- CaMnF5 [C2/c]: r2SCAN meta-GGA calculated bandgap 1.4 eV
- CaMg5P4 [P-3m1]: HSE06 hybrid DFT calculated bandgap 1.9 eV